r²SCAN+rVV10 gives CuCd2BSe4 in I-4 an equilibrium crystal shape (ECS) elongation of 1, a weighted surface energy of the Wulff shape of 0.49 J/m^2, an E_f of a 5 nm nanoparticle of -0.336 eV atom⁻¹ and a proportion of the equilibrium crystal habit covered by {001} faces of 0.0 %.
r²SCAN predicts that the (01-12) surface of Na2TlGdCl6 in R-3 has a surface energy of 0.20 J/m^2.
r²SCAN, against HSE06's band edges predicts that a N-for-O substitution in Ca2BiVO6 in Cmc21 has an energy separation between the deepest defect level and the nearest band edge of 1.35 eV and a dopant acceptor level above the VBM of 1.35 eV.
r²SCAN gives cadmium pyrovanadate in P-1 a net magnetization of 0.00 μB per atom.
r²SCANh predicts that Li15TlTa16O48 in P-1 has a calculated energy band gap of 3.01 eV.
r²SCANh gives Ca7HgIn16O32 in P-43m (non-spin-polarized) a formation energy per atom of -2.15 eV atom⁻¹.
r²SCAN+U predicts that Sr16Mn7Mo8AsO48 in P1 has a formation energy per atom of -2.62 eV atom⁻¹.
HSE gives silicon monoselenide in Pmna a calculated energy band gap of 1.10 eV.
r²SCAN predicts that a (121)-oriented surface of HfBe8Sn7As16 in I-4 (remark: may be polar) has a surface energy of 0.95 J/m^2.
r²SCAN gives Mn4Co8Ga3Si in Pm-3m a compression modulus of 206 GPa.
r²SCAN+rVV10 gives ordered MgSe0.2S0.8 in I4/mmm a calculated direct band gap of 3.35 eV.
r²SCAN+rVV10 predicts that a neutral Cl vacancy in MgZrCl6 in P-31c (Cl-rich) has a formation energy E_f of 4.10 eV.
GGA-PBEsol gives KAu2Cd4 in P42/mnm a net magnetization of 0.00 μB per atom.
HSE predicts that HgGa4As4S in R3m has a calculated direct band gap of 1.16 eV and a calculated energy gap including spin-orbit interaction of 1.05 eV.
r²SCAN gives a (201)-oriented surface of CuGa5Se8 in C2 a surface energy of 0.46 J/m^2.
HSE06 with spin-orbit coupling where it matters, over all directions predicts that BaMg3GeN4 in P-1 (carriers: electrons) has a CBM effective mass of 0.74 m₀.
r²SCAN gives the (11-20) surface of Ti2Ta3Mo4 in P-3m1 a vacuum work function of 4.69 eV.
r²SCAN+rVV10 gives HgMnCl4 in P2/m a compression modulus of 24 GPa.
r²SCAN predicts that a (20-1)-oriented surface of BaMg11Al in C2/m has a surface energy of 0.76 J/m^2.
r²SCAN+U gives MnGa2F6 in Imma a volume of 16.0 Å³ per atom.
DD-r²SCANH with spin-orbit coupling gives Cs2HgO2 in I4/mmm a DD-r2SCANH minimum direct gap minus fundamental gap of 0.08 eV.
r²SCAN predicts that a (011)-oriented surface of MnVO4 in C2/c (remark: on (011), C next to Mn, H to Mn and O) has a CH4 dissociation barrier starting from the gas-phase molecule at the DFT level used of 0.84 eV, a dissociation barrier of adsorbed CH4 with the functional used in this calculation of 1.08 eV and an energy of the CH4 splitting transition state in the functional used for this attempt of 0.84 eV.
r²SCAN gives a (001)-oriented surface of tristrontium tungstate in P21/c (remark: from the mean of two faces 0.8 eV apart; about 0.9 eV more on a face of like energy) an electron affinity (semilocal DFT) of 1.57 eV and a semi-local DFT ionization potential (IP) of 5.13 eV.
r²SCAN, harmonic predicts that half-Heusler TiFeSb has a minimum optical phonon frequency at q = 0 (r2SCAN, imaginary given as negative) of 210 1/cm, a r2SCAN maximum zone-center phonon frequency without the nonanalytic correction of 261 1/cm, a lowest cell-doubling phonon frequency (r2SCAN, negative if imaginary) of 103 1/cm, a r²SCAN minimum phonon frequency (negative if imaginary, otherwise set to 0) of 0 1/cm, a highest frequency in the r²SCAN phonon dispersion of 261 1/cm and a centre of gravity of the r²SCAN vibrational density of states of 184 1/cm.